Computed values

| formula | symmetry | case | theory | remark | result |
|---|---|---|---|---|---|
| ZB indium(III) phosphide | - | nitrogen–vacancy complex (N_P–V_In), charge -2, spin 1/2, about Cs symmetry, nucleus: In with 4 P at 2.55 to 2.58 Å, 2.56 Å from the atom with the most spin, mean of 2 alike | PBEsol on HSE06 geometries | - | net spin on the atom (in its Voronoi cell) 0.007 electrons |
| wurtzite ZnO | P63mc | C on O's site, net spin 1 μB at charge +3 and 0 μB at charge +2, in a metastable form at charge +3 | DD-r²SCAN | one charge is never the lowest (negative U); such barriers missed their lab check, and real ones can be far lower | Marcus capture barrier (electron capture at charge +3) 0.16 eV; classical capture barrier from the configuration-coordinate curves (hole capture at charge +2) 0.06 eV; Marcus capture barrier (hole capture at charge +2) 0.04 eV |
| amorphous In2O3 | - | O atom (bonded to 4 In; 2.50 Å from the defect) at interstitial H (charge -1; as a hydroxyl; nearest metals In at 2.5 Å, In at 2.6 Å, In at 2.6 Å, In at 2.7 Å and In at 3.0 Å) | r2SCAN | such values missed their lab check; a learned potential made the glass; it may ionize in a larger cell; metals trap two of the electrons, and in HSE06 such forms are almost never as stable as charge +1; includes a lasting rearrangement of the glass | quadrupole coupling C_Q of ¹⁷O -2.05 MHz; field-gradient asymmetry η 0.62 |
| pristine Ni(111) | - | ordered monolayer of the carboxylic acid C12H24O2 (R-COOH → RCOO* + ½ H2, R = undecyl), 5.5 molecules per square nanometre, with 2 in the computational cell | optB88-vdW on rev-vdW-DF2 geometries | this kind of calculation missed its lab check; such changes were mostly too negative; noisy by about 0.05 eV | change in work function on coating -1.44 eV |
| CH2CO* → CHCO* + H* on Cu(111) | - | - | r²SCAN+rVV10//rev-vdW-DF2 | the same calculation in rev-vdW-DF2 missed its lab check | activation barrier from the adsorbed reactant 0.86 eV; energy of the transition state relative to the gas-phase reactant 0.31 eV |
| gas-phase dissociation Fe(cod)⁺ → Fe + cod⁺ | - | cod: 1,5-cyclooctadiene | ωB97M-V//ωB97X-D3(BJ) | not checked against measurements | dissociation energy at 0 K 4.06 eV |
| initially clean ZrN(100) after adsorption of 28.6 H atoms per nm² | - | surface unit cell of 0.84 nm² | r²SCAN+rVV10 | a rebuilt layer, which a real surface needn't reach | mean Bader charge before the modification (lifted surface N bonded to 2 H of the added atoms) -1.93 e; mean Bader charge after the modification (lifted surface N bonded to 2 H of the added atoms) -1.32 e; mean length of the intact back bonds to Zr before the modification (lifted surface N bonded to 2 H of the added atoms) 2.294 Å; mean length of the intact back bonds to Zr after the modification (lifted surface N bonded to 2 H of the added atoms) 2.240 Å |
| gaseous Ga(allyl)Me | - | name: (allyl)(methyl)gallium | G0W0@ωB97X-D3(BJ)//ωB97X-D3(BJ) | not checked against measurements | binding energy of occupied level 13 (counted from the highest, with levels of like energy grouped) 21.6 eV; binding energy of occupied level 14 (counted from the highest, with levels of like energy grouped) 22.0 eV; binding energy of occupied level 15 (counted from the highest, with levels of like energy grouped) 25.1 eV; binding energy of occupied level 16 (counted from the highest, with levels of like energy grouped) 25.3 eV; binding energy of occupied level 17 (counted from the highest, with levels of like energy grouped) 25.6 eV |